Q: What does r2SCAN give for CsTl2NbSe4 (I-42m)?
A: The mean atomic volume is 34.7 Å3/atom.

Q: What does HSE06 give for Ti2AgZn (I4/mmm)?
A: The average DOS within approximately ±0.2 eV of the Fermi level is 0.891 states/eV per atom and the mean carrier speed at the Fermi energy is 4.395 10⁵ m/s.